| crystal | system | method | remark | initial-state Zn 1s binding-energy shift (relative to its element's mean in the defect-free film) [eV] | initial-state Zn 1s binding-energy shift (relative to the same atom without the defect) [eV] |
|---|---|---|---|---|---|
| a-In-Zn-O (cation ratio In:Zn = 1:3) | Zn atom (bonded to 4 O; to 5 O without the defect; 2.26 Å from the defect) at an O vacancy with one H 2.1 Å away (charge -1; as H on metal; the missing O was bonded to 2 In and 2 Zn; the metals nearest to the vacant site are Zn at 1.7 Å, In at 2.0 Å, Zn at 2.3 Å, In at 2.6 Å and Zn at 2.6 Å) | r2SCAN | not checked against measurements; a learned potential made the glass; it may ionize in a larger cell; metals trap two of the electrons, and in HSE06 such forms are almost never as stable as charge +1; without the cell's charged background, about 0.2 eV higher per unit of positive charge; with the core hole its sign may differ | 0.45 | 0.25 |
| a-In-Zn-O (cation ratio In:Zn = 2:1) | Zn atom (bonded to 5 O; to 4 O without the defect; 1.53 Å from the defect) at an O vacancy (charge +2; the missing O was bonded to 2 In and 1 Zn; nearest metals Zn at 1.5 Å, In at 2.1 Å, Zn at 2.7 Å, In at 2.9 Å and Zn at 3.1 Å) | r2SCAN | not checked against measurements; a learned potential made the glass; without the cell's charged background, about 0.2 eV higher per unit of positive charge; with the core hole its sign may differ | -0.33 | -0.26 |
| a-In–Ga–Zn–O with cation ratio In:Ga:Zn = 1:3:2 | Zn atom (neighbours O at 1.93, 1.97, 2.04 and 2.16 Å; nearest metal Zn at 2.68 Å; 3.68 Å from the defect) at interstitial H (charge +1; as a hydroxyl; nearest metals Ga at 2.4 Å, In at 2.6 Å, Ga at 2.7 Å, Zn at 2.9 Å and Ga at 3.2 Å) | r2SCAN | not checked against measurements; a learned potential made the glass; without the cell's charged background, about 0.2 eV higher per unit of positive charge; with the core hole its sign may differ | 0.17 | 0.38 |
| amorphous In-Zn oxide (In:Zn = 1:2) | Zn atom (neighbours O at 2.06, 2.08, 2.10 and 2.12 Å; H at 1.72 Å; nearest metal Zn at 2.93 Å; 1.72 Å from the defect) at an O vacancy with one H 2.9 Å away (charge -1; as H on metal; the missing O was bonded to 4 Zn; the metals nearest to the vacant site are Zn at 1.5 Å, Zn at 1.6 Å, Zn at 1.8 Å, Zn at 2.3 Å and Zn at 3.2 Å) | r2SCAN | not checked against measurements; a learned potential made the glass; it may ionize in a larger cell; metals trap two of the electrons, and in HSE06 such forms are almost never as stable as charge +1; without the cell's charged background, about 0.2 eV higher per unit of positive charge; with the core hole its sign may differ | -0.11 | -0.07 |
| a-Ga-Zn-O (cation ratio Ga:Zn = 1:2) | Zn atom (bonded to 4 O; 3.43 Å from the defect) at an O vacancy holding one H (charge -1; as H on metal; the missing O was bonded to 1 Ga and 3 Zn; nearest metals Zn at 1.3 Å, Ga at 1.7 Å, Zn at 2.0 Å, Zn at 2.1 Å and Zn at 3.2 Å) | r2SCAN | not checked against measurements; a learned potential made the glass; it may ionize in a larger cell; metals trap two of the electrons, and in HSE06 such forms are almost never as stable as charge +1; without the cell's charged background, about 0.2 eV higher per unit of positive charge; with the core hole its sign may differ | -0.54 | -0.40 |
| amorphous In-Ga-Zn oxide (In:Ga:Zn = 5:1:6) | Zn atom (bonded to 4 O; 3.82 Å from the defect) at an O vacancy (charge +2; the missing O was bonded to 2 In and 2 Zn; nearest metals Zn at 2.1 Å, In at 2.2 Å, In at 2.6 Å, Zn at 2.8 Å and Zn at 3.1 Å) | r2SCAN | not checked against measurements; a learned potential made the glass; without the cell's charged background, about 0.2 eV higher per unit of positive charge; with the core hole its sign may differ | 0.35 | 0.13 |
| a-Ga-Zn-O (cation ratio Ga:Zn = 1:5) | Zn atom (bonded to 4 O; 3.30 Å from the defect) at an O vacancy holding two H (charge 0; as two H on metals; the missing O was bonded to 1 Ga and 3 Zn; nearest metals Ga at 1.6 Å, Zn at 2.1 Å, Zn at 2.2 Å, Zn at 3.0 Å and Zn at 3.5 Å) | r2SCAN | not checked against measurements; a learned potential made the glass; includes a lasting rearrangement of the glass; with the core hole its sign may differ | -0.07 | 0.25 |
| amorphous In-Ga-Zn oxide (In:Ga:Zn = 2:1:3) | Zn atom (neighbours O at 1.93, 1.96, 2.00 and 2.01 Å; nearest metal Zn at 2.77 Å; 2.16 Å from the defect) at an O vacancy (charge +2; the missing O was bonded to 2 Ga and 2 Zn; nearest metals Ga at 2.1 Å, Zn at 2.2 Å, Zn at 2.4 Å, Ga at 2.4 Å and Zn at 3.2 Å) | r2SCAN | not checked against measurements; a learned potential made the glass; without the cell's charged background, about 0.2 eV higher per unit of positive charge; with the core hole its sign may differ | 0.14 | 0.72 |
| amorphous In-Zn oxide (In:Zn = 1:5) | Zn atom (bonded to 4 O; 3.71 Å from the defect) at an O vacancy (charge +2; the missing O was bonded to 1 In and 3 Zn; nearest metals Zn at 2.2 Å, In at 2.3 Å, Zn at 2.3 Å, Zn at 2.5 Å and Zn at 3.3 Å) | r2SCAN | not checked against measurements; a learned potential made the glass; without the cell's charged background, about 0.2 eV higher per unit of positive charge; with the core hole its sign may differ | -0.34 | 0.24 |
| a-InGaZnO4 | Zn atom (with a share of the trapped electrons; neighbours O at 1.95 and 1.97 Å; H at 1.61 Å; nearest metal In at 2.63 Å; 1.61 Å from the defect) at an O vacancy holding one H (charge -1; as H on metal; the missing O was bonded to 2 In and 2 Zn; nearest metals Zn at 1.8 Å, Zn at 2.0 Å, In at 2.1 Å, In at 2.6 Å and Zn at 3.8 Å) | r2SCAN | not checked against measurements; a learned potential made the glass; it may ionize in a larger cell; metals trap two of the electrons, and in HSE06 such forms are almost never as stable as charge +1; without the cell's charged background, about 0.2 eV higher per unit of positive charge; with the core hole its sign may differ | 0.88 | 0.95 |
| a-In–Ga–Zn–O with cation ratio In:Ga:Zn = 1:1:4 | Zn atom (bonded to 4 O; 3.27 Å from the defect) at interstitial H (charge -1; as a hydroxyl; nearest metals Zn at 2.5 Å, Zn at 2.5 Å, In at 2.7 Å, Zn at 2.7 Å and Zn at 2.8 Å) | r2SCAN | not checked against measurements; a learned potential made the glass; metals trap two of the electrons, and in HSE06 such forms are almost never as stable as charge +1; includes a lasting rearrangement of the glass; without the cell's charged background, about 0.2 eV higher per unit of positive charge; with the core hole its sign may differ | -0.32 | -0.17 |